- trigonal Ag<sub>2</sub>Pt<sub>2</sub>Ti<sub>2</sub>O<sub>9</sub> in P-3c1, No. 165, face: (0 0 1): r2SCAN meta-GGA relative area of the {0001} form in the equilibrium morphology 45 %
- trigonal Dy<sub>2</sub>NF<sub>2</sub> in P-3m1, No. 164, face: (0 0 1): r2SCAN+rVV10 relative area of the {0001} form in the equilibrium morphology 56 %
- hexagonal Th<sub>2</sub>Fe<sub>2</sub>I in P6<sub>3</sub>/mmc, No. 194, face: (0 0 1): r2SCAN meta-GGA relative area of the {0001} form in the equilibrium morphology 57 %
- hexagonal Sc<sub>2</sub>Nb<sub>2</sub>AlC<sub>2</sub>Br in P6<sub>3</sub>/mmc, No. 194, face: (0 0 1): r2SCAN meta-GGA relative area of the {0001} form in the equilibrium morphology 81 %